Computed values

Q: What does r2SCAN+rVV10 give for one CO molecule in amorphous SiO2 (low density) (saddle point at a single cell's diffusion bottleneck, in an Si8O8 ring, centered 2.4 Å from the closest atom of the guest-free glass, closest contact d(C–O) = 2.61 Å) (remark: the glass is a bond-switching model)?
A: The Bader charge of the molecule is -0.02 e, the bond length in the molecule is 1.139 Å, the largest displacement of an atom of the glass is 0.38 Å and the strain energy of the glass is 0.22 eV.

Q: What does ωB97M-V//ωB97X-D3(BJ) give for gaseous Zr(OiPr) (name: isopropoxozirconium)?
A: The ground-state spin multiplicity is 2.

Q: What does r2SCAN+rVV10 give for fluorinated α-Al2O3(0001) (15.3 bridging F/nm²) with adsorbed O3 (adsorbed as the whole molecule, 0.73 per square nanometre) (remark: not checked against measurements)?
A: The adsorption energy (negative if bound) is -0.21 eV.

Q: What does harmonic transition-state theory on RPBE//rev-vdW-DF2 give for the reaction AlH3Cl* + MoO2Cl* → MoHO2Cl* + AlH2Cl* on Mo(110) (remark: the barrier may be far too high, as the path may not begin at the reactant's lowest pose; the path may not begin at the reactant's pose; only an estimate, as no saddle converged)?
A: The log10 of the backward rate constant in s⁻¹ (300 °C, per site at unit coverages) is -0.7.

Task: estimate the r2SCAN + T-matrix and Boltzmann transport result for Pd on Si's site in 4H-SiC (P63mc) (4H polytype, hexagonal (h) Si site, charge -1, 3 unpaired electrons, no free-carrier scattering, 1e20 defects/cm³, averaged over directions) (remark: this method missed its lab check on dopants that give free carriers; leaves out scattering by the defect's spin or reorientation).
Answer: lattice thermal conductivity at 300 K (with only the defect's mass change) 179 W/(m K)

Q: What does r2SCAN+rVV10 give for the band of the skeletal bend at N bonded to two C, Hf and Ru (mixed with the rock of CH3 bonded to N; the higher in wavenumber of 2 such; 2 modes per cell) at the reacting site after the step Hf(NMe2)4 → Hf(NMe2)3* + NMe2* on clean Ru(0001) (A_cell = 1.0 nm²) (remark: the product may have lower forms)?
A: The share of the named motion in the band is 34 %.

Q: What does DFT-HSE06 give for an O atom (bonded to 2 Si at 1.61 to 1.62 Å with an angle of 156°; 3.7 Å from the defect's centre; 2.1 Å into the amorphous SiO2 from the interface) at a Si dangling bond (backed by three Si) (charge 0; spin moment 1 μB; 0.9 Å into the Si from the interface) in a stack of SiO2 on Si(001) under 1.5% biaxial tension (remark: one small model of the interface)?
A: The intrinsic-atomic-orbital (IAO) charge of O (ground state) is -0.92 e.

Q: What does ωB97M-V//r2SCAN+rVV10 give for the reaction O-H* + Ru(tmm)(CO)3 → O-Ru(CO)3(tmm·H)* (Ru(tmm)(CO)3 = tricarbonyl(trimethylenemethane)ruthenium) at a full inhibitor layer of butylphosphonic acid (bound by BuPO3H2 + OH* → PC4H10O3* + H2O; 3.3 per nm²), less one molecule per cell, on amorphous HfO2 surface with an OH density of 6.7 nm⁻² (slab cell with a surface area of 1.19 nm²) (remark: not checked against measurements; a product has no bond to the surface, and might desorb; one patch of a glass that a learned potential made)?
A: The reaction energy (from the separated reactants to the adsorbed products) is -0.58 eV.

Q: What does ωB97M-V/SMD//B3LYP-D4 give for the second transition state in the aqueous cleavage of the Hf-O bond of Hf(OH)3-OZr(OH)3 (a cluster model of doped or mixed HfO2) by HF with H3O⁺ (3 further explicit waters, etchant at 1 mol/L, its parts already together, a path on which the metal first binds the new group; at this point: 2 H transfers)?
A: The Hf-O Wiberg bond order (bond to the leaving group) is 0.61, the intrinsic atomic orbital charge on the central Hf is 1.79 e and the intrinsic atomic orbital charge on the leaving O is -0.84 e.

Q: What does HSE06 on r2SCAN geometries give for an O atom (bonded to 3 Ga; 3.67 Å from the defect) at an O vacancy (charge +2; the missing O was bonded to 3 Ga; nearest metals Ga at 1.9 Å, Ga at 2.0 Å, Ga at 2.1 Å, Ga at 2.7 Å and Ga at 2.9 Å) in amorphous Ga2O3 (remark: such values missed their lab check; a learned potential made the glass)?
A: The quadrupole coupling C_Q of ¹⁷O is 5.66 MHz.

Q: What does PBEsol on rescaled r2SCAN geometries give for a suspended 0.48 nm diameter [10-10]-oriented nanowire of osmium (#194) (periodic cell of 6 atoms, current parallel to the wire, at 300 K) (remark: not checked against measurements)?
A: The ballistic conductance is 3.68 G₀, the ballistic conductance per cross-sectional area is 1.62 ×10¹⁵ S/m², the ratio to the bulk's ballistic conductance per area is 1.42, the ratio to the bulk's conductivity (at the same constant relaxation time) is 0.523 and the share of the ballistic conductance in the majority spin channel is 49 %.

Q: What does scalar-relativistic r2SCAN give for the Ne–K pair (neutral atoms, isolated) (for the lowest-energy unrestricted determinant found)?
A: The expectation value of S² (1.5 Å apart) is 0.75, the expectation value of S² (1.6 Å apart) is 0.75, the expectation value of S² (1.8 Å apart) is 0.75, the expectation value of S² (2 Å apart) is 0.75, the expectation value of S² (2.2 Å apart) is 0.75 and the expectation value of S² (2.4 Å apart) is 0.75.